Simulation summary

1. In<sub>2</sub>Ca<sub>9</sub>O<sub>12</sub> (space group P-1): DFT-r2SCAN magnetic moment 0.00 μ_B/atom
2. HfBa<sub>2</sub>Se<sub>2</sub>S<sub>2</sub> (0 0 1) (space group I4/mmm): r2SCAN+rVV10 semilocal ionisation potential IP = E<sub>vac</sub> − E<sub>V</sub> 4.84 eV, depth of the conduction band minimum below the vacuum level in semilocal DFT 3.91 eV